a shorted capacitor of polar (Pca21) Hf0.5Zr0.5O2 (001) between Au(111) electrodes, 8 cation planes thick, ordered alloy, fcc Au strained to fit the film, abrupt single-domain model, polarization counted from cubic fluorite, at the interface that the polarization points away from | r²SCAN+rVV10 (remark: not checked against measurements; an electrode reconstructed; the film reconstructed here) | 2D density of O(film)···Au(electrode) close contacts: 6.3 per nm² | shortest contact distance between film O and electrode Au atoms: 2.12 angstrom | mean separation of film O and electrode Au atoms in contact across the interface: 2.18 angstrom | 2D density of Zr(film)···Au(electrode) close contacts: 5.0 per nm² | shortest contact distance between film Zr and electrode Au atoms: 3.45 angstrom | mean separation of film Zr and electrode Au atoms in contact across the interface: 3.61 angstrom